Calculated properties

crystal & space group & case & theory & remark & result \\
\hline
LiAgAl$_2$S$_4$ & I$\bar{4}$2m & neutral Al-on-Ag antisite, 40 atoms per supercell & DFT (PBEsol) & - & calculated widest gap near the Fermi level 2.100 eV; calculated gap between filled and empty levels 0.000 eV \\
Ti$_4$Co & I4/m & (1 0 0) surface plane, 14.0 Å slab & hybrid DFT (HSE06) & - & work function 3.71 eV \\
Cd$_3$HgSe$_2$Te$_2$ & Pm & neutral vacancy on the Te sublattice (next to 3 Cd and 1 Hg), 32-atom supercell, referenced to the pure elements & DFT (LDA) & doubtful: it includes the strain energy of another functional's geometry & formation energy 2.21 eV \\
AuAg$_2$In & P4/mmm & - & hybrid DFT (HSE06) & - & density of states within about 0.4 eV of the Fermi level 0.283 states/eV per atom \\